Calculated properties

At the PET-OMat-S (machine-learned potential) level, Ti2IrSi5 (space group C222, No. 21) (remark: without LO-TO splitting) shows a highest zone-center phonon frequency of 424 cm-1. According to LDA, PtIr2Cu (space group P4/mmm) (remark: doubtful) has a density of states within about 0.2 eV of the Fermi level of 1.159 states/eV per atom and a mean Fermi velocity of 3.714 10⁵ m/s.